Calculated properties

crystal & space group & system & method & remark & result \\
\hline
Zn$_4$SSe$_2$Te (11-20) & R3m, no. 160 & 10.0 Å thick film & DFT (r2SCAN) & - & calculated smallest direct gap 2.110 eV \\
VCa$_3$N$_3$ & Cmcm, no. 63 & Pb on the vanadium site, 1/4 substitution & DFT (LDA) & doubtful & calculated widest gap in the density of states around E$_F$ 0.550 eV \\
Al$_3$CuPt$_4$Sr$_2$ & P-4m2, no. 115 & Ni on the Cu site, 1/4 substitution & hybrid DFT (HSE06) & - & substitution energy 0.5 eV \\
PdNiCo$_6$ & Pmm2, no. 25 & - & DFT (r2SCAN) & doubtful: it includes the strain energy of another functional's geometry & excess enthalpy over a mechanical mixture of P-6m2 Co$_3$Ni and P-6m2 Co$_3$Pd 3.029 meV atom⁻¹ \\
Ni$_4$ZrP$_2$ & P4$_2$/mnm, no. 136 & Hf on the Zr site, 1/4 substitution & PET-MAD-S 1.6 (machine-learned potential) & - & substitution energy 0.3 eV \\
ordered HfSe$_{1.2}$Te$_{0.8}$ & Cm, no. 8 & - & r2SCAN+D3(BJ) & - & ΔE$_f$ -1.3 eV/atom \\
ZrPd2O6 & P-31m & (11-20) surface, 5.1 Å film & SevenNet-l3i5 (machine-learned potential) & - & surface energy σ 1.1 J/m² \\
Cu$_2$PdSc$_2$ & I4/mmm, no. 139 & - & DFT (r2SCAN) & - & mean density of states in a window of roughly ±0.2 eV centred on E$_F$ 0.411 states/eV per atom \\
Rh$_5$Sc$_6$Ge (001) & Immm, no. 71 & 20.5 Å thick film & DFT (LDA) & - & mean density of states in a window of roughly ±0.2 eV centred on E$_F$ 0.587 states/eV per atom \\
AlAg$_3$ (11-20) & R-3m, no. 166 & 5.8 Å thick film & DFT (r2SCAN) & doubtful & mean density of states in a window of roughly ±0.2 eV centred on E$_F$ 0.370 states/eV per atom \\
GaHf$_2$N (11-20) & R-3m, no. 166 & 6.4 Å thick film & DFT-PBEsol & - & work function 3.4 eV \\
MnGe2 & I4/mcm & Zn substituting for Mn, 1 in 8 & DFT (r2SCAN) & doubtful: the cells may differ in a second way, such as a distortion that only some of them made, so their differences needn't come from the stated change & substitution energy 0.8 eV \\